GaCuLi2P2 (space group #115); r2SCAN+rVV10; calculated bandgap: 0.84 eV
Be2CaN2 (space group #140); PBE; net magnetization: 0.00 Bohr magnetons per atom